{"formula": "NaScIn2F6", "sg": "Fm-3m, #225", "xc": "r2SCAN", "magnetic moment [μB per atom]": 0.0}